DFT results

CZr2 (P-3m1), interstitial helium
functional: r2SCAN
volume that one added He atom takes up: 3.4 Å³